[r2SCAN+rVV10] Li2HgTl [P4/mmm], (001) surface: surface energy σ = 0.71 J/m^2
[r2SCAN+rVV10] ZnSiBi₂ [I4̄2d, tetragonal], (100) surface plane: surface energy σ = 0.62 J/m^2